Calculated properties

tetragonal FeNiRh2 (space group I-4m2) by r²SCAN → unscreened Drude plasma energy 4.40 eV, minimum principal-axis bare plasma energy ħω_p,min 4.21 eV, −ε′/ε″ (633 nm) 0.38, solar absorptivity of the opaque material 31 %, fraction of daylight transmitted by a 10-nm-thick film 11 %, hyperbolic bandwidth 0.00 eV
TaNb2WSe8 (space group Imm2) by r2SCAN+rVV10 → N(E_F) with SOC 0.27 per eV per atom
monoclinic C6H13Cl2NO5 (space group P21) by r2SCAN+rVV10 → mean atoms-in-molecules (AIM) basin volume for C 6.5 Å³, mean atoms-in-molecules (AIM) basin volume for H 4.1 Å³, mean atoms-in-molecules (AIM) basin volume for O 15.7 Å³, mean atoms-in-molecules (AIM) basin volume for N 12.4 Å³, mean atoms-in-molecules (AIM) basin volume for Cl 29.9 Å³
orthorhombic Y6Co2Bi (space group Immm) by r²SCAN → yttrium 4d occupation number per atom 2.1, centroid of the occupied Y 4d PDOS (E_F = 0) -1.52 eV, cobalt 3d occupation number per atom 7.9, centroid of the occupied Co 3d PDOS (E_F = 0) -1.82 eV, bismuth 6s occupation number per atom 1.6, centroid of the occupied Bi 6s PDOS (E_F = 0) -11.56 eV